First-principles data

N vacancy near the interface of SiO2 on Si3N4 (model 2), 4.9 Å into the amorphous Si3N4 from interface 2, at a site bonded to 3 Si, Fermi level at the VBM of amorphous Si3N4, against N2 molecules by HISS (remark: one site in one model; not checked against measurements) => formation energy, charge state +1 0.98 eV, formation energy, charge state -1 6.76 eV